Calculated properties

Task: estimate the WC result for Mg2YFe2 [I4/mmm].
Answer: net magnetization 0.72 Bohr magnetons per atom